Computed values

[r²SCAN] tetragonal Ca2Pt4CuAl3 in P-4m2: K_0 = 120 GPa
[r²SCAN] orthorhombic LaMgAuZn2 in Imm2: K_0 = 70 GPa
[r2SCAN+rVV10] tetragonal Sr2CaAlO in P4/mmm: K_0 = 47 GPa
[r2SCAN+U] rhombohedral BiNiO3 in R-3: K_0 = 140 GPa
[r²SCAN] monoclinic Sc6AsTe3Se2 in C2/m: K_0 = 76 GPa
[r²SCAN] orthorhombic ScMg2Sn2 in Cmcm: K_0 = 58 GPa
[r²SCAN] GeV4Te4S4 in F-43m: K_0 = 40 GPa
[r²SCAN] tetragonal Ca2RhPd3Sn4 in P-4m2: K_0 = 86 GPa